Computed values

Formula, System, Method, Remark, Shortest cell edge in the pseudocubic setting [Å], Intermediate pseudo-cubic cell parameter [Å], Pseudocubic long-axis length [Å]
P42/nmc tetragonal ZrO2 containing 6.25% silicon on the metal sites, "epitaxially strained to the (111) plane of the polar phase at +3% biaxial strain, in its own lowest-energy orientation, single Zr30Si2O64 SQS", r2SCAN+rVV10, "not checked against measurements; the tetragonal cell is distorted, and is tetragonal only on average", 5.094, 5.170, 5.251
antipolar orthorhombic HfO2 (space group Pbca) in which vanadium substitutes for 6.25% of the cations and nitrogen for 3.12% of the anions, "zero external stress, random alloy modelled by one Hf30V2O62N2 SQS", GGA-PBEsol, not checked against measurements, 4.973, 5.034, 5.202